trigonal WRuN2 (P3m1)
functional: DFT-LDA
DOS within ~0.2 eV of EF: 0.563 states/eV per atom

monoclinic GeSi2N4 (Cc), under biaxial strain of -1% in the (001) plane
functional: MACE-MPA-0 (machine-learned potential)
E_strained − E_unstrained: 3.135 meV per atom
average in-plane stress (tensile positive): -4.906 GPa

orthorhombic HfVMn (Imma), +1% uniaxial deformation along [001]
functional: GGA-PBE
maximum first-shell bond length around hafnium: 3.099 angstrom
mean ε_trans: -0.356 %

WTiC (R3m)
functional: GGA-PBEsol
formation energy: -0.42 eV per atom

SnMgO2 (P4mm)
functional: PBE0@PBE
calculated band gap: 2.93 eV

TaW4Nb3 (Cmmm)
functional: PET-MAD-S 1.6 (machine-learned potential)
formation energy: -0.02 eV per atom

ZrTi3Si3Ge (Pm)
functional: PET-OMat-S (machine-learned potential)
lowest Γ-point phonon frequency excluding acoustic modes (imaginary reported as negative): 136.3 cm⁻¹

monoclinic GeSiCSn (Cm), P = 10 GPa
functional: AM05
atomic volume: 16.1 Å3/atom

In5GaTe2Se4, two-dimensional (2D) nanosheet, under an in-plane biaxial strain of +1.5%
functional: GGA-PBEsol
remark: doubtful
ionisation energy: 5.73 eV

orthorhombic Ga2InN3 (Immm)
functional: GGA-PBE
lowest Γ-point phonon frequency excluding acoustic modes (imaginary reported as negative): -207.1 cm⁻¹

tetragonal MgZnO2 (P4/mmm), under biaxial strain of +1.5% in the (001) plane
functional: PET-OMat-S+D3(BJ) (machine-learned potential)
lowest Γ-point phonon frequency excluding acoustic modes (imaginary reported as negative): 172.8 cm⁻¹

HfZr2S6 (P-3m1), -1.2% biaxial strain in the (10-10) plane
functional: PET-MAD-S 1.6 (machine-learned potential)
E_strained − E_unstrained: 2.464 meV per atom
average in-plane stress (tensile positive): -1.786 GPa

monoclinic YScN2 (C2/m)
functional: GGA-PBEsol
lowest Γ-point phonon frequency excluding acoustic modes (imaginary reported as negative): 106.1 cm⁻¹

HfTiSiGe (Pm)
functional: r2SCAN+rVV10
DOS within ~0.2 eV of EF: 0.224 states/eV per atom

trigonal Hf2SnO6 (P-3m1)
functional: r²SCAN
volumetric mass density: 9.826 g/cm3
⟨dNN⟩: 2.176 angstrom
lattice parameter along the a axis: 3.539 angstrom
cell length c: 8.905 angstrom
average distance from the Sn site to its 8 nearest neighbors: 2.196 angstrom

Rb2Sn2H5Br (P4/mmm)
functional: PET-MAD-S 1.6 (machine-learned potential)
lowest Γ-point phonon frequency excluding acoustic modes (imaginary reported as negative): -1203 cm⁻¹